DFT results

We ran DFT-LDA on CuPt [P4/mmm] and found that its polarization-averaged intraband plasma energy is 6.979 eV, its Drude plasma frequency for light polarized in the basal plane is 7.196 eV, its intraband plasma frequency ω_p (E ∥ c) is 6.522 eV, its orientationally averaged ρλ figure of merit is 6.447 10⁻¹⁶ Ω m², its basal-plane ρλ is 5.779 10⁻¹⁶ Ω m² and its ρλ figure of merit for c-axis transport is 8.385 10⁻¹⁶ Ω m².